DFT results

## NaLi2Bi3S6 [C2/m], -1.5% biaxial strain in the (010) plane
r2SCAN meta-GGA results
energy relative to the unstrained cell: 2.896 meV/atom
mean in-plane stress, positive in tension: -1.417 GPa

## GaBNAs [P-6m2], at 1 GPa
r2SCAN+D3(BJ) results
change in volume: -4.605 %

## EuSmAl$_2$ [No. 57]
PBE+U results
formation energy: -0.29 eV/atom

## Ti$_5$SiN$_8$ [No. 82], uniaxial [100] strain of +1%
AM05 results
calculated band gap: 1.07 eV

## Rb4ZrPtBr12 [P-3m1]
SevenNet-0 (machine-learned potential) results
elastic constant C11: 18.48 GPa
elastic constant C12: 8.47 GPa
elastic constant C13: 3.07 GPa
elastic constant C33: 9.66 GPa
elastic constant C44: -1.08 GPa

## antiperovskite La$_3$PbC
WC results
calculated band gap: 0.00 eV

## CsCl-type LaHg [Pm-3m]
r2SCAN meta-GGA results
density: 9.501 g/cm³
mean distance to the nearest neighbour: 3.378 Å
lattice constant a: 3.900 Å
mean distance from the Hg site to its 8 nearest neighbours: 3.378 Å
lab value: a = 3.845 Å (CsCl type, 298 K)

## CuSn3O4 [Pmm2], on the lattice of CdSn3O4
r2SCAN+D3(BJ) results
calculated band gap: 0.00 eV